Computed values

crystal & symmetry & case & functional & result \\
\hline
CdZrO$_{3}$ (cadmium zirconate) & R3c & +1% biaxial (10-10) strain at constant perpendicular cell length & PBEsol & mean nearest-neighbour distance 2.100 Å; minimum distance from Zr to its nearest neighbors 2.063 Å; maximum first-shell bond length around zirconium 2.182 Å \\
TiWN2 & P-6m2 & on the lattice of HfWN2 & PBEsol & mean nearest-neighbour distance 2.186 Å; avg. NN distance at the Ti site (6 neighbors) 2.266 Å \\
ZrTiSe$_{2}$Te$_{2}$ & - & two-dimensional structure, keeping the HfZrSe$_{2}$Te$_{2}$ lattice & PBE & mean nearest-neighbour distance 2.704 Å; thickness t measured between outermost atomic centres 3.655 Å; avg. NN distance at the Ti site (6 neighbors) 2.689 Å \\
NiPd & R-3m & -1.5% strain along [11-20], no Poisson relaxation & PBE & mean nearest-neighbour distance 2.618 Å; minimum distance from Pd to its nearest neighbors 2.618 Å; maximum first-shell bond length around palladium 2.687 Å \\